Calculated properties

| crystal | space group | case | functional | remark | result |
|---|---|---|---|---|---|
| Cd3HgSe4 | Pm | neutral Se vacancy (site 1 of 4), 32-atom cell | DFT-r2SCAN | - | average outward displacement of the defect's nearest neighbors -0.176 Å; largest displacement of a host atom 1.673 Å |
| As₄Pd₂Pt₂Zr₃ | Fmm2 | - | DFT-r2SCAN | - | V/N 20.6 A^3/atom |
| Br₂H₂O₂PbSr | Cm | nitrogen-for-oxygen substitution (N_O) (2-fold site), substituted fraction x = 1/16 | DFT-HSE06 | - | computed largest E_g near the Fermi energy 1.931 eV; computed occupied-unoccupied gap 1.931 eV; total spin magnetic moment of the cell 1 μB |
| HfSnSi2O8 | Cmmm | - | DFT-r2SCAN | - | computed largest E_g near the Fermi energy 3.630 eV; computed occupied-unoccupied gap 3.630 eV |
| C₂GaZr₄ | Cmcm | - | DFT-HSE06 | - | N(E) within ~0.4 eV of E_F 0.379 states/eV per atom |
| MnCoPtGa | F-43m | (110) surface, 8.4 Å film | HSEsol | doubtful: it includes the strain energy of another functional's geometry | surface energy γ 1.90 J/m2 |
| GaIrNi₁₄ | Amm2 | neutral iridium antisite on the nickel site (Ir_Ni) (site 6 of 7), pure-element reservoirs, 48-atom supercell | DFT-r2SCAN | doubtful | formation energy E_f 0.44 eV |
| MgCd4S2Te3 | R3m | - | DFT-PBEsol | without LO-TO splitting | highest Γ-point phonon frequency 359 1/cm |
| Ga2PSb | I-42d | (110) surface, 16.3 Å film | DFT-HSE06 | - | ionization potential (IP) 5.28 eV |
| Ag₂Cl₃Cs₃I₂ | I4/mmm | - | DFT-PBEsol | - | V/N 39.4 A^3/atom |
| CaIr2GaSi | - | (100) film, about 8 Å thick (on the ordered crystal's own axes) | DFT-r2SCAN | - | N(E) within ~0.2 eV of E_F 0.413 states/eV per atom |
| Mn2FeCo | I4/mmm | Re substituting for Mn, 1 in 16 | DFT-PBEsol | doubtful | unit-cell edge length a 3.485 Å; unit-cell parameter c 6.934 Å; mean dopant-site bond length (CN = 12) 2.492 Å; volumetric strain based on volume per atom 3.031 % |
| BiLiSe | P2₁/m | - | DFT-PBEsol | - | V/N 26.4 A^3/atom |
| AgHg2AlTe4 | I-42m | - | DFT-r2SCAN | - | unit-cell edge length a 6.471 Å; unit-cell parameter c 12.62 Å |
| ZrCo2BSi | I4mm | C substituting for B, 1 in 5 | DFT-HSE06 | doubtful: the average over energy may be far from the value at the Fermi level itself, and can even change the other way | N(E) within ~0.4 eV of E_F 0.285 states/eV per atom |
| (100) As₂LaNi surface | P4/nmm | 7.9-Å-thick slab | DFT-r2SCAN | - | ⟨d_NN⟩ 2.529 Å; film thickness measured between the outermost atomic centers 6.442 Å; minimum interatomic distance 2.273 Å |